crystal  space group  theory  remark  Bi2O3–Sb2O3 mixing energy (Pccn endmembers as reference) [meV/atom]
BiSbO3  Pna21  HSE06  doubtful: it includes the strain energy of another functional's geometry  -16.07